Calculated properties

Calculations on Rh(CO)$_{2}$* dissociation to Rh(CO)* and CO* on Al–Rh-terminated RhAl(110) with an adlayer of 11.9 Al atoms nm⁻² (slab area 1.01 × 10⁻¹⁴ cm² per cell) with harmonic transition-state theory on rev-vdW-DF2 (remark: this method missed its lab check on clean surfaces' barriers; the barrier may be too high, as the path starts above the reactants' lowest state) yield a log10 of the forward rate constant in s⁻¹ (200 °C) of 6.3, a log10 of the forward rate constant in s⁻¹ (300 °C) of 7.3 and a log10 of the forward rate constant in s⁻¹ (400 °C) of 8.1.
Calculations on the reaction Ni(CH2CHCH2)(Cp)* → Ni(CH2CCH2)(Cp)* + H* on Si-terminated NiSi2(111) precovered with 5.2 CH2CHCH2 per nm² (slab area 1.15 × 10⁻¹⁴ cm² per cell) with harmonic transition-state theory on rev-vdW-DF2 (remark: this method missed its lab check on clean surfaces' barriers; the surface itself rearranges; the layer rearranges into a lower form than its reference; the layer has a lower arrangement that the search missed; counts from the reactant's rearranged layer; the top may be too high, as its layer is in a higher form than the reactant's; the search may have missed a lower arrangement of the layer; may be too fast, as any rise to the separated fragments isn't counted) yield a log10 of the forward rate constant in s⁻¹ (200 °C) of -13.3, a log10 of the forward rate constant in s⁻¹ (300 °C) of -9.0 and a log10 of the forward rate constant in s⁻¹ (400 °C) of -6.0.
With harmonic transition-state theory on rev-vdW-DF2, we obtain for the reaction NH2* → NH* + H* on Ir(111) precovered with 7.8 NH per nm² (1.03 nm² cell) (remark: this method missed its lab check on clean surfaces' barriers; the layer has a lower arrangement that the search missed; the barrier may be far too high, as the path may not begin at the reactant's lowest pose; the barrier may be too low, as DFT didn't follow the whole path) a log10 of the forward rate constant in s⁻¹ (200 °C) of -3.3, a log10 of the forward rate constant in s⁻¹ (300 °C) of -0.6, a log10 of the forward rate constant in s⁻¹ (400 °C) of 1.3 and a log10 of the backward rate constant in s⁻¹ (300 °C, per site at unit coverages) of 2.8.
With harmonic transition-state theory on r²SCAN+rVV10//rev-vdW-DF2, we obtain for the dissociation of adsorbed SiHI$_{2}$ into adsorbed SiI$_{2}$ and H on the Si/Ti-terminated Ti$_{5}$Si$_{3}$(0001) surface (remark: the same calculation in rev-vdW-DF2 missed its lab check on barriers; run without spin, with rev-vdW-DF2's change with spin added; the program warned about an electronic state) a log10 of the forward rate constant in s⁻¹ (200 °C) of 8.3, a log10 of the forward rate constant in s⁻¹ (300 °C) of 9.2, a log10 of the forward rate constant in s⁻¹ (400 °C) of 9.8 and a log10 of the backward rate constant in s⁻¹ (300 °C, per site at unit coverages) of 0.8.
With harmonic transition-state theory on rev-vdW-DF2, we obtain for the elementary step NH* + O* → OH* + N* on HfN(100) with mixed Hf/N termination (remark: this method missed its lab check on barriers) a log10 of the forward rate constant in s⁻¹ (200 °C, per site at unit coverages) of 3.2, a log10 of the forward rate constant in s⁻¹ (300 °C, per site at unit coverages) of 4.7, a log10 of the forward rate constant in s⁻¹ (400 °C, per site at unit coverages) of 5.7 and a log10 of the backward rate constant in s⁻¹ (300 °C, per site at unit coverages) of 11.1.
With harmonic transition-state theory on r²SCAN+rVV10//rev-vdW-DF2, we obtain for the reaction HCOOH* → CHOH* + O* on Ru(10-15) precovered with 5.9 C2H5 per nm² (1.35 nm² cell) (remark: the same calculation in rev-vdW-DF2 missed its lab check on clean surfaces' barriers; the layer rearranges into a higher form than its reference, and a lower one may exist; the layer has a lower arrangement that the search missed; the search may have missed a lower arrangement of the layer) a log10 of the forward rate constant in s⁻¹ (200 °C) of 1.8, a log10 of the forward rate constant in s⁻¹ (300 °C) of 3.7 and a log10 of the forward rate constant in s⁻¹ (400 °C) of 5.0.
With harmonic transition-state theory on r²SCAN+rVV10//rev-vdW-DF2, we obtain for the reaction Mo((CH3)3CN)2(N(CH3)2)2* → Mo((CH3)3CN)2(CH3NCH2)(N(CH3)2)* + H* on Mo(321) precovered with 3.0 N(CH3)2 per nm² (slab area 1.67 × 10⁻¹⁴ cm² per cell) (remark: the same calculation in rev-vdW-DF2 missed its lab check on clean surfaces' barriers; the program warned about an electronic state; an adsorbed state may be short-lived; may be too fast, as any rise to the separated fragments isn't counted; further bonds break past the saddle) a log10 of the forward rate constant in s⁻¹ (200 °C) of 4.6, a log10 of the forward rate constant in s⁻¹ (300 °C) of 4.9 and a log10 of the forward rate constant in s⁻¹ (400 °C) of 5.0.
With harmonic transition-state theory on rev-vdW-DF2, we obtain for the reaction Ni(EtCp)2* → Ni(cyclo[C(CHCH3)CHCHCHCH])(EtCp)* + H* on Al/Ni-terminated NiAl(110) precovered with 2.4 (EtCp) per nm² (1.64 nm² cell) (remark: this method missed its lab check on clean surfaces' barriers; the barrier may be too high, as the path starts above the reactants' lowest state; the layer rearranges into a higher form than its reference, and a lower one may exist; the search may have missed a lower arrangement of the layer; may be too fast, as any rise to the separated fragments isn't counted) a log10 of the forward rate constant in s⁻¹ (200 °C) of -3.2, a log10 of the forward rate constant in s⁻¹ (300 °C) of -0.5, a log10 of the forward rate constant in s⁻¹ (400 °C) of 1.4 and a log10 of the reaction probability per collision from the gas (300 °C, if the layer doesn't block it) of -12.2.
Calculations on Co(CH$_{2}$CHCH$_{2}$)(CO)$_{3}$* dissociation to Co(CH$_{2}$CHCH$_{2}$)(CO)$_{2}$* and CO* on Si-precovered, Si-terminated CoSi$_{2}$(111) (16.1 added atoms/nm²) (slab area 1.49 × 10⁻¹⁴ cm² per cell) with harmonic transition-state theory on RPBE//rev-vdW-DF2 (remark: the barrier may be too high, as the path starts above the reactants' lowest state; only an estimate, as no saddle converged; may be too fast, as any rise to the separated fragments isn't counted) yield a log10 of the forward rate constant in s⁻¹ (200 °C) of 2.3, a log10 of the forward rate constant in s⁻¹ (300 °C) of 4.5, a log10 of the forward rate constant in s⁻¹ (400 °C) of 6.0 and a log10 of the reaction probability per collision from the gas (300 °C) of -13.8.
With harmonic transition-state theory on r²SCAN+rVV10//rev-vdW-DF2, we obtain for cyclo[CH(SiCl$_{2}$)CHCHCHCH](ads) → Cp(ads) + SiCl$_{2}$(ads) on tetragonal MoSi$_{2}$(110) with Mo/Si termination (remark: the same calculation in rev-vdW-DF2 missed its lab check on barriers) a log10 of the forward rate constant in s⁻¹ (200 °C) of 1.2, a log10 of the forward rate constant in s⁻¹ (300 °C) of 3.7, a log10 of the forward rate constant in s⁻¹ (400 °C) of 5.4 and a log10 of the backward rate constant in s⁻¹ (300 °C, per site at unit coverages) of 7.2.
Calculations on the reaction Al(C2H5)* → Al* + C2H5* on Al/Cu-terminated η2-CuAl(001) (axes b < c < a) with harmonic transition-state theory on optB88-vdW//rev-vdW-DF2 (remark: the same calculation in rev-vdW-DF2 missed its lab check on barriers) yield a log10 of the forward rate constant in s⁻¹ (200 °C) of 8.8, a log10 of the forward rate constant in s⁻¹ (300 °C) of 9.3, a log10 of the forward rate constant in s⁻¹ (400 °C) of 9.7 and a log10 of the backward rate constant in s⁻¹ (300 °C, per site at unit coverages) of 7.6.
Calculations on the surface reaction SiHCl(ads) → SiCl(ads) + H(ads) on Co/Si-terminated CoSi(100) with 13.7 Si adatoms per nm² (slab area 1.17 × 10⁻¹⁴ cm² per cell) with harmonic transition-state theory on RPBE//rev-vdW-DF2 (remark: the surface itself rearranges) yield a log10 of the forward rate constant in s⁻¹ (200 °C) of 8.8, a log10 of the forward rate constant in s⁻¹ (300 °C) of 9.5, a log10 of the forward rate constant in s⁻¹ (400 °C) of 10.1 and a log10 of the backward rate constant in s⁻¹ (300 °C, per site at unit coverages) of 3.3.
Calculations on the reaction CH3* → CH2* + H* on Si-terminated IrSi(011) (axes b < a < c) precovered with 8.9 CH3 per nm² (slab area 1.57 × 10⁻¹⁴ cm² per cell) with harmonic transition-state theory on r²SCAN+rVV10//rev-vdW-DF2 (remark: the same calculation in rev-vdW-DF2 missed its lab check on clean surfaces' barriers; the layer has a lower arrangement that the search missed) yield a log10 of the forward rate constant in s⁻¹ (200 °C) of 9.3, a log10 of the forward rate constant in s⁻¹ (300 °C) of 10.0, a log10 of the forward rate constant in s⁻¹ (400 °C) of 10.4 and a log10 of the backward rate constant in s⁻¹ (300 °C, per site at unit coverages) of 4.0.
Calculations on the reaction Rh(EtCp)(cod)* + O* → Rh(cod)* + cyclo[C(CH2CH3)(O)CHCHCHCH]* on Rh(111) precovered with 7.6 O per nm² (1.57 nm² cell, cod: 1,5-cyclooctadiene) with harmonic transition-state theory on rev-vdW-DF2 (remark: this method missed its lab check on clean surfaces' barriers; includes a transfer of charge that depends on the cell, and is probably overstated; the layer has a lower arrangement that the search missed; the barrier may be too high, as the path starts above the reactants' lowest state; the layer rearranges into a higher form than its reference, and a lower one may exist; the search may have missed a lower arrangement of the layer; the barrier may be too low, as DFT didn't follow the whole path; a lower path may have been missed; DFT didn't follow the whole path; may be too fast, as any rise to the separated fragments isn't counted) yield a log10 of the forward rate constant in s⁻¹ (200 °C, per site at unit coverages) of -9.6, a log10 of the forward rate constant in s⁻¹ (300 °C, per site at unit coverages) of -5.7 and a log10 of the forward rate constant in s⁻¹ (400 °C, per site at unit coverages) of -2.9.
With harmonic transition-state theory on r²SCAN+rVV10//rev-vdW-DF2, we obtain for the reaction Si3H8* → SiH3SiHSiH3* + H* on Si-terminated C54-TiSi2(111) precovered with 15.4 F per nm² (1.36 nm² cell) (remark: the same calculation in rev-vdW-DF2 missed its lab check on clean surfaces' barriers; the surface itself rearranges; the layer rearranges into a lower form than its reference; an adsorbed state may be short-lived; it may split as it lands; the layer has a lower arrangement that the search missed; counts from the reactant's rearranged layer; the top may be too high, as its layer is in a higher form than the reactant's; may include a further rebuilding of the surface) a log10 of the forward rate constant in s⁻¹ (200 °C) of -15.5, a log10 of the forward rate constant in s⁻¹ (300 °C) of -10.7 and a log10 of the forward rate constant in s⁻¹ (400 °C) of -7.3.
With harmonic transition-state theory on RPBE//rev-vdW-DF2, we obtain for the formation of AlCl2* and Cl* from AlCl3* on the Al/Co-terminated CoAl(110) slab with CH2CHCH2 preadsorbed at a surface density of 3.3 nm⁻² (cell cross-section 0.91 nm^2) (remark: the barrier may be too high, as the path starts above the reactants' lowest state; the saddle has no imaginary mode on a rigid slab; the layer rearranges into a higher form than its reference, and a lower one may exist; may be too fast, as any rise to the separated fragments isn't counted) a log10 of the forward rate constant in s⁻¹ (200 °C) of 5.2, a log10 of the forward rate constant in s⁻¹ (300 °C) of 6.5, a log10 of the forward rate constant in s⁻¹ (400 °C) of 7.4 and a log10 of the reaction probability per collision from the gas (300 °C, if the layer doesn't block it) of -5.6.
Calculations on the reaction ZrCp2Cl2* + Al(C2H5)3* → Al(C2H5)3Cl* + ZrCp2Cl* on Al-terminated D023-ZrAl3(110) with harmonic transition-state theory on r²SCAN+rVV10//rev-vdW-DF2 (remark: the same calculation in rev-vdW-DF2 missed its lab check on barriers) yield a log10 of the forward rate constant in s⁻¹ (200 °C, per site at unit coverages) of 4.8, a log10 of the forward rate constant in s⁻¹ (300 °C, per site at unit coverages) of 6.3, a log10 of the forward rate constant in s⁻¹ (400 °C, per site at unit coverages) of 7.4 and a log10 of the backward rate constant in s⁻¹ (300 °C, per site at unit coverages) of 6.4.
With harmonic transition-state theory on RPBE//rev-vdW-DF2, we obtain for the step SiH$_{2}$Cl$_{2}$* → SiH$_{2}$Cl* + Cl* on EtCp-precovered NiSi(111) (Ni/Si termination, 1.9 EtCp nm⁻²) (slab area 1.54 × 10⁻¹⁴ cm² per cell) (remark: an adsorbed state may be short-lived; only an estimate, as no saddle converged; the reactant is unbound in this method, so this means little) a log10 of the forward rate constant in s⁻¹ (200 °C) of 10.1, a log10 of the forward rate constant in s⁻¹ (300 °C) of 10.3 and a log10 of the forward rate constant in s⁻¹ (400 °C) of 10.5.
Calculations on AlH(CH$_{3}$)$_{2}$Cl(ads) → AlH(CH$_{3}$)Cl(ads) + CH$_{3}$(ads) on Al/Cu-terminated θ CuAl$_{2}$(101) with harmonic transition-state theory on RPBE//rev-vdW-DF2 (remark: a bond is so stretched that an adsorbate may be little more than its pieces; the barrier may be far too high, as the path may not begin at the reactant's lowest pose) yield a log10 of the forward rate constant in s⁻¹ (200 °C) of 2.7, a log10 of the forward rate constant in s⁻¹ (300 °C) of 4.3 and a log10 of the forward rate constant in s⁻¹ (400 °C) of 5.5.
With harmonic transition-state theory on optB88-vdW//rev-vdW-DF2, we obtain for splitting of chemisorbed CH$_{3}$N(CH$_{3}$)CH$_{2}$CH$_{2}$NCH$_{3}$ into adsorbed CH$_{3}$N(CH$_{3}$)CH$_{2}$CHNCH$_{3}$ and a hydrogen adatom on Al-terminated Ni$_{2}$Al$_{3}$(10$\bar{1}$1) (remark: the same calculation in rev-vdW-DF2 missed its lab check on barriers) a log10 of the forward rate constant in s⁻¹ (200 °C) of 1.0, a log10 of the forward rate constant in s⁻¹ (300 °C) of 3.3, a log10 of the forward rate constant in s⁻¹ (400 °C) of 4.9 and a log10 of the backward rate constant in s⁻¹ (300 °C, per site at unit coverages) of -1.4.
With harmonic transition-state theory on rev-vdW-DF2, we obtain for the surface step NH$_{2}$* + O* → NH* + OH* on the Sc/Si-terminated (010) surface of ScSi, indexed with axes c < a < b (remark: this method missed its lab check on barriers) a log10 of the forward rate constant in s⁻¹ (200 °C, per site at unit coverages) of 2.1, a log10 of the forward rate constant in s⁻¹ (300 °C, per site at unit coverages) of 4.0, a log10 of the forward rate constant in s⁻¹ (400 °C, per site at unit coverages) of 5.3 and a log10 of the backward rate constant in s⁻¹ (300 °C, per site at unit coverages) of 9.9.
With harmonic transition-state theory on optB88-vdW//rev-vdW-DF2, we obtain for the reaction Si3H8* → SiH3SiH2* + SiH3* on Si-terminated TaSi2(10-12) precovered with 7.9 Br per nm² (1.53 nm² cell) (remark: the same calculation in rev-vdW-DF2 missed its lab check on clean surfaces' barriers; the surface itself rearranges; an adsorbed state may be short-lived; it may split as it lands; the layer has a lower arrangement that the search missed; the layer rearranges into a higher form than its reference, and a lower one may exist; may include a further rebuilding of the surface; only an estimate, as no saddle converged) a log10 of the forward rate constant in s⁻¹ (200 °C) of -19.0, a log10 of the forward rate constant in s⁻¹ (300 °C) of -13.9 and a log10 of the forward rate constant in s⁻¹ (400 °C) of -10.3.
With harmonic transition-state theory on r²SCAN+rVV10//rev-vdW-DF2, we obtain for the elementary step acac* + CH$_{3}$CH$_{2}$OH* -> Hacac* + CH$_{3}$CH$_{2}$O* on the Pt(111) surface (Hacac: acetylacetone (enol), acac: acetylacetonate) (remark: the same calculation in rev-vdW-DF2 missed its lab check on barriers) a log10 of the forward rate constant in s⁻¹ (200 °C, per site at unit coverages) of 10.6, a log10 of the forward rate constant in s⁻¹ (300 °C, per site at unit coverages) of 10.8, a log10 of the forward rate constant in s⁻¹ (400 °C, per site at unit coverages) of 11.0 and a log10 of the backward rate constant in s⁻¹ (300 °C, per site at unit coverages) of 12.2.
Calculations on the reaction RuCl(CO)2* → Ru(CO)2* + Cl* on Al/Ru-terminated RuAl(110) with harmonic transition-state theory on optB88-vdW//rev-vdW-DF2 (remark: the same calculation in rev-vdW-DF2 missed its lab check on barriers) yield a log10 of the forward rate constant in s⁻¹ (200 °C) of 8.4, a log10 of the forward rate constant in s⁻¹ (300 °C) of 9.1, a log10 of the forward rate constant in s⁻¹ (400 °C) of 9.6 and a log10 of the backward rate constant in s⁻¹ (300 °C, per site at unit coverages) of 9.5.